Ba2YMoO6 (Fm-3m), W substituting for Mo, 1 in 4 by PET-OMAD-S (machine-learned potential) → energy of substitution -0.73 eV
monoclinic Rh1 Sn1 Y2 (P2₁/m), (100) facet, t_film = 17.4 Å by r²SCAN+D3(BJ) → theoretical band gap 0.00 eV
orthorhombic ordered Ge₀.₇₅Si₀.₂₅ (Pmm2), (010) facet, H-terminated 13.0 Å slab by LDA → ionisation energy 3.83 eV
gamma-InSe (R3m), Ni substituting for In (site 2 of 2), 1 in 14 by HSE06 (remark: doubtful) → total spin magnetic moment of the cell 3 μ_B
BiIn3Se6 (P21/m), Pb substituting for In (site 2 of 3), 1 in 12 by r2SCAN → unit cell dimension a 11.30 Å, b 4.090 Å, unit cell dimension c 13.37 Å, average distance from the impurity site to the 5 nearest atoms 2.902 Å, change in average atomic volume 0.951 %
cubic Ca1 Na1 P1 (F-43m), (110) facet, t_film = 14.2 Å by HSE06 → ionisation energy 4.21 eV
hexagonal As1 Au2 P1 Sr2 (P-6m2), (11-20) facet, t_film = 4.4 Å by sX-LDA → ionisation energy 4.04 eV
orthorhombic B2 Fe5 Si1 (Fmmm), Ge_{Si}, substitution level 1/4 by HSE06 (remark: doubtful: it includes the strain energy of another functional's geometry) → energy of substitution 0.72 eV
PbSnSSe (R3m), (11-20) surface, 6.3 Å film by LDA (remark: doubtful: it includes the strain energy of another functional's geometry) → γ_surf 0.63 J/m²
rhombohedral Ga1 P1 (R-3m), (0001) facet, t_film = 12.7 Å by PBEsol → vacuum work function 4.49 eV [expt.: Ga1 P1 (F-43m): work function 4.7 eV]
orthorhombic Al2 Au7 Mg1 (Fmmm), Ag_{Au} (11-fold site), substitution level 1/21 by HSE06 → density of states N(E) averaged over approximately EF ± 0.4 eV 0.250 states/eV per atom
Al2 Pt1, (311) surface slab, approximately 7 Å thick by HISS → vacuum work function 4.52 eV